With PBE, we obtain for SmB5P (P4mm) (+1.2% uniaxial strain along [001]) a density of states within about 0.2 eV of the Fermi level of 1.111 states/eV per atom, a spin polarisation near the Fermi level of 73.01 %, a largest spin moment on one atom of 5.508 μB, an energy relative to the unstrained cell of 0.645 meV/atom and a uniaxial stress, positive in tension of 1.273 GPa. With PBEsol, we obtain for LuCu5 (F-43m) (-1% biaxial strain in the (001) plane) a density of states within about 0.2 eV of the Fermi level of 0.531 states/eV per atom, an energy relative to the unstrained cell of 1.361 meV/atom and a mean in-plane stress, positive in tension of -1.699 GPa. Calculations on AlPtMo₆ (Pm3̄) (+2.25% uniaxial strain parallel to [111]) with PW91 yield a density of states within about 0.2 eV of the Fermi level of 0.557 states/eV per atom. Calculations on Er (Fm-3m) with WC yield a density of states within about 0.2 eV of the Fermi level of 15.15 states/eV per atom, a spin polarisation near the Fermi level of -92.62 % and a largest spin moment on one atom of 2.298 μB. As measured, Er (phase not stated) has an ordered moment of 9 μB (for Er, 4.2 K, neutron diffraction). Calculations on ordered Ta₀.₇₅Nb₀.₂₅N (Pmm2) with SCAN yield a density of states within about 0.2 eV of the Fermi level of 0.035 states/eV per atom. With PBE, we obtain for Nb₂TaC₃ (I4/mmm) a density of states within about 0.2 eV of the Fermi level of 0.298 states/eV per atom. With PBEsol, we obtain for Nb₂TaZrN₄ (P4/mmm) a density of states within about 0.2 eV of the Fermi level of 0.442 states/eV per atom. With rev-vdW-DF2, we obtain for MoTaN₂ (R3̄m) a density of states within about 0.2 eV of the Fermi level of 0.673 states/eV per atom and a mean Fermi velocity of 5.513 10⁵ m/s. With PBEsol, we obtain for GaCr₃B₄ (Pmmm) (under biaxial strain of +1.2% in the (001) plane) a density of states within about 0.2 eV of the Fermi level of 0.571 states/eV per atom, an energy relative to the unstrained cell of 3.747 meV/atom and a mean in-plane stress, positive in tension of 6.253 GPa. With revPBE, we obtain for PdPt3Ge2Si2 (Pm) (on the lattice of PdNi3Ge2Si2) a density of states within about 0.2 eV of the Fermi level of 0.255 states/eV per atom. With LDA, we obtain for In₂BP₂As (P3̄m1) a density of states within about 0.2 eV of the Fermi level of 0.418 states/eV per atom. Calculations on ordered Ta₀.₅Nb₀.₅As₀.₅P₀.₅ (Imm2) (-0.8% uniaxial strain parallel to [010]) with r²SCAN+rVV10 yield a density of states within about 0.2 eV of the Fermi level of 0.128 states/eV per atom. With optB88-vdW, we obtain for MoTiN₂ (P6̄m2) (under biaxial strain of -3% in the (101̄0) plane) a density of states within about 0.2 eV of the Fermi level of 0.382 states/eV per atom and a mean Fermi velocity of 2.347 10⁵ m/s. Calculations on Co₄YLaP₄ (C2/m) (NSP calculation) with LDA (VWN) yield a density of states within about 0.2 eV of the Fermi level of 1.218 states/eV per atom. With r²SCAN+rVV10, we obtain for Pt₂Co₂SiPd₃ (Pm) a density of states within about 0.2 eV of the Fermi level of 0.611 states/eV per atom, a spin polarisation near the Fermi level of -42.99 % and a largest spin moment on one atom of 2.053 μB. With PBE, we obtain for Al₃Zr₃Y₂ (Amm2) (under biaxial strain of -1% in the (010) plane) a density of states within about 0.2 eV of the Fermi level of 0.833 states/eV per atom, an energy relative to the unstrained cell of 0.663 meV/atom and a mean in-plane stress, positive in tension of -0.633 GPa. Calculations on TiAl3-type Pt₃V (-3% uniaxial strain parallel to [110]) with optB88-vdW yield a density of states within about 0.2 eV of the Fermi level of 0.844 states/eV per atom, a mean Fermi velocity of 3.467 10⁵ m/s, a spin polarisation near the Fermi level of 27.13 % and a largest spin moment on one atom of 0.623 μB. Experiment gives unstrained Pt3V (phase not stated) an ordered moment of 1 μB (for V, 1.7 K, atomically ordered). Calculations on 1T-NbTe₂ (P3̄m1) with PBE+D3(BJ) yield a density of states within about 0.2 eV of the Fermi level of 0.662 states/eV per atom and a mean Fermi velocity of 4.532 10⁵ m/s. Calculations on NiCoTaSi₂ (I4̄m2) (constrained to the HfCoNiSi₂ lattice) with PBEsol yield a density of states within about 0.2 eV of the Fermi level of 0.634 states/eV per atom, a spin polarisation near the Fermi level of -9.45 % and a largest spin moment on one atom of 0.482 μB. Calculations on Al₄C₂Ge (R3m) (at 12 GPa) with LDA yield a density of states within about 0.2 eV of the Fermi level of 0.364 states/eV per atom. With rev-vdW-DF2, we obtain for Cu3Au-type Pt₃Mn a density of states within about 0.2 eV of the Fermi level of 0.804 states/eV per atom, a mean Fermi velocity of 3.925 10⁵ m/s, a spin polarisation near the Fermi level of 24.92 %, a shear modulus (Hill average) of 95.63 GPa, a Young's modulus (Hill average) of 252.3 GPa and an elastic constant C11 of 324.7 GPa. With PBE, we obtain for γ-Nb₄N₃ (I4/mmm) (under biaxial strain of +1.5% in the (110) plane) a density of states within about 0.2 eV of the Fermi level of 0.420 states/eV per atom, an energy relative to the unstrained cell of 8.216 meV/atom and a mean in-plane stress, positive in tension of 7.227 GPa. Calculations on fcc Fe (Fm-3m) with PBE (remark: not the ground state; doubtful) yield a density of states within about 0.2 eV of the Fermi level of 1.558 states/eV per atom, a shear modulus (Hill average) of 141.1 GPa, a Young's modulus (Hill average) of 337.4 GPa, an elastic constant C11 of 311.0 GPa, an elastic constant C12 of 121.8 GPa and an elastic constant C44 of 184.4 GPa. When it is measured, the Young's modulus is 120 GPa (austenite (fcc), 1185 K, dynamic technique), the C11 is 154 GPa (γ (fcc), single crystal, 1428 K, adiabatic, approximate), the C12 is 122 GPa (γ (fcc), single crystal, 1428 K, adiabatic, approximate) and the C44 is 77 GPa (γ (fcc), single crystal, 1428 K, adiabatic, approximate). When Fe (Im-3m) is measured, the shear modulus is 82 GPa (polycrystal, electrolytic). Calculations on HfSiCSn (P3m1) with LAK (remark: doubtful: the cell's symmetry or starting geometry may have kept it from a lower structure) yield a density of states within about 0.2 eV of the Fermi level of 0.525 states/eV per atom.